Task: estimate the DFT-PBE result for trigonal CdZn₅S₄Se₂ in P3m1, No. 156 (uniaxially strained by +1.6% along [1-100]).
Answer: volume 22.4 Å³/atom

Q: What does DFT-PBEsol give for tetragonal MoFeIn in I4mm, No. 107?
A: The formation energy is 0.15 eV/atom.

Q: What does MS2 give for a 2D sheet of SnCuO₂ (uniaxial strain of +1.6% parallel to the shortest primitive vector) (remark: doubtful)?
A: The work function is 4.84 eV.

Q: What does PBE+D3(BJ) give for orthorhombic ordered W₀.₂₅Mo₀.₇₅S₂ in Imm2, No. 44 (strained +3.6% in shear between [100] and [001])?
A: The theoretical smallest direct gap is 1.495 eV.

Q: What does WC give for a 2D sheet of Cu₂WS₄ (in-plane strain: +4%, biaxial)?
A: The electron affinity is 4.29 eV.

Task: estimate the optB88-vdW result for monoclinic NbPt₃S₆Se₂ in P2/m, No. 10 ((100) biaxial strain, ε = -2%).
Answer: volume 19.9 Å³/atom

Task: estimate the DFT-PBEsol result for cubic perovskite CsCaBr₃.
Answer: hole mass (harmonic mean over directions) 1.276 m_e

Q: What does HSE06@PBE give for a 2D sheet of PbTe?
A: The theoretical smallest direct gap is 1.519 eV.

Task: estimate the DFT-r2SCAN result for Ga3AlIn2N6 in P31m.
Answer: hole mass (harmonic mean over directions) 0.435 m_e

Q: What does EAM (force field) give for orthorhombic TaWMo in Fmm2, No. 42 ((001) biaxial strain, ε = +3%)?
A: The volume is 16.9 Å³/atom.

Q: What does WC+SOC give for orthorhombic TiAl in Pnma, No. 62?
A: The theoretical band gap is 0.00 eV.
Experiment gives TiAl (phase not stated) a band gap of 0 eV (metallic, no gap).

Task: estimate the DFT-PBE result for Pb11Bi in Pmm2 (+1.6% uniaxial strain along [001]) (remark: doubtful).
Answer: density of states within about 0.4 eV of the Fermi level 0.468 states/eV per atom